Task: estimate the r²SCAN+rVV10 result for Y$_{2}$SnSe (R$\bar{3}$m, rhombohedral).
Answer: mean atoms-in-molecules (AIM) basin volume for Y 16.8 Å^3, mean atoms-in-molecules (AIM) basin volume for Sn 40.4 Å^3 and mean atoms-in-molecules (AIM) basin volume for Se 33.9 Å^3